hexagonal LaCl3 (P63/m) was studied in DFT (PBEsol), where its shear modulus (VRH average) equals 18.99 GPa, its VRH Young's modulus equals 48.52 GPa, its C$_{11}$ equals 50.52 GPa, its C$_{12}$ equals 20.32 GPa, its C$_{13}$ equals 30.90 GPa and its C$_{33}$ equals 73.92 GPa.
orthorhombic Y$_2$CoRh$_3$B$_4$C$_2$ (#21) was studied in SevenNet-0 (machine-learned potential), where its shear modulus (VRH average) equals 35.38 GPa, its VRH Young's modulus equals 100.2 GPa, its highest Γ-point phonon frequency of the simulation cell equals 1317 cm⁻¹, its E$_{mix}$ (ref. YRh$_2$B$_2$C and YCo$_2$B$_2$C, both I4/mmm) equals 15.20 meV atom⁻¹, its ν (Hill average) equals 0.415 and its polycrystalline longitudinal sound velocity equals 5.894 km/s.
Within PET-OMAD-S (machine-learned potential), tetragonal CuGa$_4$Al intermetallic (#140) is found to have a shear modulus (VRH average) of 24.07 GPa, a VRH Young's modulus of 65.16 GPa, a C$_{11}$ of 116.6 GPa, a C$_{12}$ of 46.36 GPa, a C$_{13}$ of 51.66 GPa and a C$_{33}$ of 136.9 GPa.
Within SevenNet-0 (machine-learned potential), orthorhombic lithium aluminum tin selenide LiAlSnSe$_4$ (#74) is found to have a shear modulus (VRH average) of 15.80 GPa, a VRH Young's modulus of 42.48 GPa, a highest Γ-point phonon frequency of the simulation cell of 361.7 cm⁻¹, a ν (Hill average) of 0.344, a polycrystalline longitudinal sound velocity of 3.769 km/s and a speed of sound (shear waves, polycrystal) of 1.836 km/s.